Simulation summary

α-PbO2-type GeO2 | r²SCAN | ρ 6.346 g/cm³ | mean NN distance 1.866 angstrom | cell length a 4.310 angstrom | b-axis length 5.326 angstrom | c-axis lattice parameter 4.771 angstrom | mean Ge-site bond distance (CN = 7) 2.040 angstrom [experiment: GeO2 (phase not stated): density 4.25 g/cm³]
SrMgIn2Al (space group I-4m2) | GGA-PBEsol (remark: without LO-TO splitting) | highest Γ-point phonon frequency 235 1/cm
ZnTe (space group P6_422), under biaxial strain of -1.2% in the (11-20) plane | bond-order (force field) (remark: doubtful: it relaxed to a cell whose proportions differ from the given one's by over 8%) | strain energy per atom 2.341 meV atom⁻¹ | mean in-plane normal stress in the tension-positive convention -1.270 GPa
Ge2Sn5C (space group Amm2) | PET-MAD-S 1.6 (machine-learned potential) | V/N 27.0 Å³ per atom
NiGe (space group P4/nmm), -3% biaxial strain in the (110) plane | HSE06 | lowest zone-center optical phonon frequency (negative if imaginary) 115.1 1/cm
BiSbIn2O6 (space group R3) | GGA-PBEsol | average high-frequency dielectric constant 5.722 | mean long-wavelength refractive index 2.392 | birefringence (ne − no) -0.111
TaMoAs2 (space group Imm2), (100) in-plane biaxial strain of +2%, no out-of-plane cell relaxation | GGA-PBEsol | bulk resistivity at room temperature 28.9 μΩ cm
Ba2Sr2Ag (space group P4/mmm), fixed Ba2Sr2Cu cell | r²SCAN | basal-plane resistivity due to electron-phonon scattering at room temperature 58.23 μΩ cm | ρc (phonon-limited, 300 K) 66.20 μΩ cm | λ 0.285 | electron mean free path (EMFP) at room temperature 5.767 nm
RuO2 (space group P4_2/mnm) | PBEsol+DMFT | highest long-lived on-site d-electron moment in the paramagnetic (PM) phase 0.695 μB | largest instantaneous d-shell moment m_inst 1.672 μB | quasiparticle mass enhancement factor m*/mb 1.722
Mg2ZnO3 (space group Cc), under biaxial strain of +2.4% in the (001) plane | HSE06 | calculated lowest direct bandgap 3.899 eV
Cd2Mn3SSe4 (space group R3m), on the lattice of Cd2Zn3SSe4 | r²SCAN | mean NN distance 2.474 angstrom | mean Mn-site bond distance (CN = 4) 2.487 angstrom
MgTaCo2 (space group P4/mmm), under biaxial strain of -0.8% in the (001) plane | PBEsol+DMFT | highest long-lived on-site d-electron moment in the paramagnetic (PM) phase 0.327 μB | largest instantaneous d-shell moment m_inst 1.427 μB | quasiparticle mass enhancement factor m*/mb 1.575
LiCdIrH6 (space group F-43m) | N12 | conduction-band effective mass 0.56 m_e
ZrPtO4 (space group I4_1md) | WC (remark: without LO-TO splitting) | highest Γ-point phonon frequency 759 1/cm
BaAl (space group Pm-3m) | SCAN | V/N 35.8 Å³ per atom
W4S5Se3 (space group P3m1) | MS2 | calculated lowest direct bandgap 0.695 eV
FeNi3 (space group P4/mmm), fixed FePt3 cell | GGA-PBEsol | magnetization M 0.15 μB/atom [experiment: unstrained FeNi3 (Cu3Au type, Pm-3m): saturation moment per atom 1.2 μB (ordered, approximate)]
GaAlNAs (space group P-4m2) | HSE06 | near-Fermi-level density of states (DOS, window half-width ≈ 0.2 eV) 0.067 states/eV per atom | G_VRH 62.87 GPa | E_Hill 159.6 GPa | single-crystal elastic constant C11 205.2 GPa | single-crystal elastic constant C12 59.44 GPa | single-crystal elastic constant C13 87.55 GPa
Sr2PtAgN (space group P4/mmm) | r2SCAN+SOC | ΔHf -0.58 eV atom⁻¹
Ti5Pt3 (space group P-4m2) | EAM (force field) | bulk modulus 153 GPa
CsKLa2O4 (space group P-6m2) | GGA-PBEsol | bulk modulus 71 GPa
SrPdO3 (space group P6322) | r²SCAN | ΔHf -1.63 eV atom⁻¹
Mg3CdO4 (space group C2/m) | GGA-PBEsol | transverse sound velocity vt of the polycrystalline aggregate 4.248 km/s | Debye temperature derived from elastic moduli 644.8 K
Lu2S3 (space group P21/m) | PBEsol+D3(BJ) (remark: doubtful: it includes the strain energy of another functional's geometry) | ΔHf -2.09 eV atom⁻¹